First-principles data

Crystal & Space group & Functional & Remark & Energy of mixing from BaGeP2 and BaGeAs2 in the I-42d structure [meV/atom] \\
\hline
BaGeAsP & I212121 & r2SCAN+D3(BJ) & doubtful: it includes the strain energy of another functional's geometry & 5.608 \\